First-principles data

With r2SCAN ΔSCF on r2SCAN+rVV10 geometries, we obtain for a surface O atom (bonded to H and Zr, and to C of the adsorbate; 0.7 Å above the adsorbate-free surface's top heavy atom) beside intact adsorbed acetylacetone (enol) on ZrO2(-111) (monoclinic, hydroxylated, bridging OH at 4.5 nm⁻²) (coverage 0.75 per nm²) (remark: its lab check passed, but had no case like this; at best metastable, as a reacted form is lower; a bond of the surface opens) an O 1s binding energy (referenced to the vacuum level of the adsorbate-free surface, calibrated to one measured line) of 537.39 eV, an O 1s binding energy shift relative to the substrate peak of 2.73 eV, an O 1s CLS in the initial-state approximation, relative to the substrate peak of 1.68 eV and a final-state term of ΔEB(O 1s) relative to the substrate peak of 1.05 eV.